Computed values

| formula | system | functional | remark | PL band width W(0 K) for hole capture by the 0 state [eV] |
|---|---|---|---|---|
| monoclinic HfO₂ | Taᵢ center, M_tot = 0 μ_B at q = +1, M_tot = 1 μ_B at q = 0 | DD-r2SCAN | a lower electronic state was found; the host also self-traps holes; such values missed their lab check | 0.38 |